DFT results

Task: estimate the r²SCAN result for ZrIr2Li (space group P4/mmm).
Answer: near-Fermi-level density of states (DOS, window half-width ≈ 0.2 eV) 0.534 states/eV per atom, ħω_p (directional average) 5.418 eV, intraband plasma frequency ωp (E ∥ ab) 6.063 eV, free-carrier plasma energy in the c direction 3.816 eV, orientationally averaged ρλ figure of merit 10.47 10⁻¹⁶ Ω m² and product of resistivity and electron mean free path in the ab plane 8.440 10⁻¹⁶ Ω m²

Q: What does r²SCAN give for ZrTiSe3Te (space group P3m1)?
A: The near-Fermi-level density of states (DOS, window half-width ≈ 0.2 eV) is 0.216 states/eV per atom.

Q: What does LDA give for tetragonal O4Pb2Ta (space group I4/mmm, #139) (at 2 GPa)?
A: The near-Fermi-level density of states (DOS, window half-width ≈ 0.2 eV) is 0.347 states/eV per atom.

Q: What does PBEsol give for tetragonal AlCo2Ta (space group P4/mmm, #123)?
A: The near-Fermi-level density of states (DOS, window half-width ≈ 0.2 eV) is 0.711 states/eV per atom, the mean magnitude of the group velocity on the Fermi surface is 3.750 10⁵ m/s, the Voigt–Reuss–Hill shear modulus is 98.89 GPa, the Young's modulus E in the Hill approximation is 257.6 GPa, the single-crystal elastic constant C11 is 334.0 GPa and the single-crystal elastic constant C12 is 153.3 GPa.

Task: estimate the r2SCAN+D3(BJ) result for trigonal S5SeV3 (space group P3m1, #156) (on the lattice of Mo3S5Se).
Answer: near-Fermi-level density of states (DOS, window half-width ≈ 0.2 eV) 0.215 states/eV per atom, electron spin polarization in an energy window around EF -70.93 % and highest spin magnetic moment among all atomic sites 0.975 μ_B

Q: What does vdW-DF give for In4SnSb (space group P4mm)?
A: The near-Fermi-level density of states (DOS, window half-width ≈ 0.2 eV) is 0.569 states/eV per atom.

Task: estimate the PBEsol result for MgYAuGa (space group F-43m) (+2% uniaxial strain along [110]) (remark: doubtful).
Answer: near-Fermi-level density of states (DOS, window half-width ≈ 0.2 eV) 0.340 states/eV per atom and mean magnitude of the group velocity on the Fermi surface 8.188 10⁵ m/s

Q: What does HSE06 give for orthorhombic GeNiPtSi (space group Pmm2, #25) (at 5 GPa)?
A: The near-Fermi-level density of states (DOS, window half-width ≈ 0.2 eV) is 0.169 states/eV per atom and the mean magnitude of the group velocity on the Fermi surface is 8.019 10⁵ m/s.

Q: What does optB88-vdW give for cubic InPd3 (space group Pm-3m, #221) (+2% uniaxial strain along [001])?
A: The near-Fermi-level density of states (DOS, window half-width ≈ 0.2 eV) is 0.841 states/eV per atom, the mean magnitude of the group velocity on the Fermi surface is 3.430 10⁵ m/s, the E_strain is 0.868 meV per atom and the stress along the uniaxial loading direction (positive for tension) is 1.008 GPa.

Q: What does HISS+SOC give for YInSc2Te2 (space group P4mm)?
A: The near-Fermi-level density of states (DOS, window half-width ≈ 0.2 eV) is 0.584 states/eV per atom.

Q: What does r²SCAN give for hafnium lead carbide MAX phase (+1.5% biaxial strain in the (0001) plane)?
A: The near-Fermi-level density of states (DOS, window half-width ≈ 0.2 eV) is 0.371 states/eV per atom, the E_strain is 7.408 meV per atom and the average in-plane stress (σxx + σyy)/2 (tensile > 0) is 4.329 GPa.

Task: estimate the HSE06+D3(BJ) result for LiSi (space group P3m1).
Answer: near-Fermi-level density of states (DOS, window half-width ≈ 0.2 eV) 0.067 states/eV per atom

Q: What does MS1 give for ScGe2 (space group Cmcm)?
A: The near-Fermi-level density of states (DOS, window half-width ≈ 0.2 eV) is 0.388 states/eV per atom.

Q: What does vdW-DF3-opt2 give for trigonal Au2LaP2Sr (space group P-3m1, #164) (on the lattice of SrLaPt2P2)?
A: The near-Fermi-level density of states (DOS, window half-width ≈ 0.2 eV) is 0.360 states/eV per atom.

Task: estimate the PBEsol result for cubic tellurium (Te) (space group Pm-3m, #221) (at 1.5 GPa).
Answer: near-Fermi-level density of states (DOS, window half-width ≈ 0.2 eV) 0.538 states/eV per atom, mean magnitude of the group velocity on the Fermi surface 16.25 10⁵ m/s, ħω_p (directional average) 11.14 eV and orientationally averaged ρλ figure of merit 6.451 10⁻¹⁶ Ω m²

Task: estimate the r2SCAN+SOC result for La2CoRh2Ni (space group C2/m).
Answer: near-Fermi-level density of states (DOS, window half-width ≈ 0.2 eV) 0.723 states/eV per atom

Q: What does PBEsol+SOC give for cubic AgSnTi (space group F-43m, #216) (remark: not the ground state)?
A: The near-Fermi-level density of states (DOS, window half-width ≈ 0.2 eV) is 1.369 states/eV per atom, the highest spin magnetic moment among all atomic sites is 0.474 μ_B and the maximum absolute site-resolved orbital moment m_orb is 0.010 μ_B.

Q: What does r²SCAN give for tetragonal NV2Zr (space group P4/nmm, #129)?
A: The near-Fermi-level density of states (DOS, window half-width ≈ 0.2 eV) is 0.828 states/eV per atom.

Task: estimate the r²SCAN result for tetragonal Co4MoTi5 (space group P4/mmm, #123) (-0.75% biaxial strain in the (110) plane).
Answer: near-Fermi-level density of states (DOS, window half-width ≈ 0.2 eV) 0.959 states/eV per atom, E_strain 1.198 meV per atom and average in-plane stress (σxx + σyy)/2 (tensile > 0) -2.095 GPa

Q: What does r²SCAN give for In2SeS (space group R3m) (on the lattice of Y2SeS)?
A: The near-Fermi-level density of states (DOS, window half-width ≈ 0.2 eV) is 0.115 states/eV per atom.

Q: What does TM give for orthorhombic Cu3Ru (space group Pmmm, #47)?
A: The near-Fermi-level density of states (DOS, window half-width ≈ 0.2 eV) is 0.726 states/eV per atom and the mean magnitude of the group velocity on the Fermi surface is 3.923 10⁵ m/s.

Task: estimate the PBEsol result for orthorhombic HfMo2N2 (space group Immm, #71) (on the lattice of HfTi2N2).
Answer: near-Fermi-level density of states (DOS, window half-width ≈ 0.2 eV) 0.446 states/eV per atom, ħω_p (directional average) 3.945 eV and orientationally averaged ρλ figure of merit 13.82 10⁻¹⁶ Ω m²

Task: estimate the HSE12s result for rhombohedral RhW4 (space group R-3m, #166) (on the lattice of Nb4Rh).
Answer: near-Fermi-level density of states (DOS, window half-width ≈ 0.2 eV) 1.055 states/eV per atom

Q: What does HSE06 give for SrCuGaN (space group P4/nmm) (remark: doubtful)?
A: The near-Fermi-level density of states (DOS, window half-width ≈ 0.2 eV) is 0.215 states/eV per atom.

Task: estimate the r²SCAN result for ScTiMn4 (space group F-43m) (-2% biaxial strain in the (111) plane) (remark: doubtful).
Answer: near-Fermi-level density of states (DOS, window half-width ≈ 0.2 eV) 0.796 states/eV per atom, electron spin polarization in an energy window around EF 41.97 %, highest spin magnetic moment among all atomic sites 2.725 μ_B, E_strain 1.734 meV per atom and average in-plane stress (σxx + σyy)/2 (tensile > 0) -0.888 GPa

Q: What does PBEsol give for rhombohedral Hf2N2Ti (space group R-3m, #166)?
A: The near-Fermi-level density of states (DOS, window half-width ≈ 0.2 eV) is 0.530 states/eV per atom, the Voigt–Reuss–Hill shear modulus is 118.4 GPa, the Young's modulus E in the Hill approximation is 298.4 GPa, the single-crystal elastic constant C11 is 370.8 GPa, the single-crystal elastic constant C12 is 74.04 GPa and the single-crystal elastic constant C13 is 150.4 GPa.

Q: What does LDA give for Mo2RuCu (space group P4mm)?
A: The near-Fermi-level density of states (DOS, window half-width ≈ 0.2 eV) is 1.039 states/eV per atom and the mean magnitude of the group velocity on the Fermi surface is 2.540 10⁵ m/s.

Q: What does r2SCAN+SOC give for rhombohedral Au6Nb2Ta (space group R-3m, #166) (at 4 GPa)?
A: The near-Fermi-level density of states (DOS, window half-width ≈ 0.2 eV) is 0.271 states/eV per atom.

Q: What does HSE06 give for monoclinic Ge2SrZn2 (space group C2/m, #12)?
A: The near-Fermi-level density of states (DOS, window half-width ≈ 0.2 eV) is 0.069 states/eV per atom.

Q: What does optB86b-vdW give for rhombohedral Bi2IrLiO6 (space group R3, #146) (-3.6% biaxial strain in the (11-20) plane)?
A: The near-Fermi-level density of states (DOS, window half-width ≈ 0.2 eV) is 0.486 states/eV per atom.

Task: estimate the vdW-DF3-opt2 result for tetragonal CN3TaZr3 (space group P4mm, #99).
Answer: near-Fermi-level density of states (DOS, window half-width ≈ 0.2 eV) 0.327 states/eV per atom

Q: What does r2SCAN+SOC give for cubic MoPt3 (space group Pm-3m, #221) (on the lattice of CrPt3)?
A: The near-Fermi-level density of states (DOS, window half-width ≈ 0.2 eV) is 0.713 states/eV per atom, the highest spin magnetic moment among all atomic sites is 1.573 μ_B and the maximum absolute site-resolved orbital moment m_orb is 0.031 μ_B.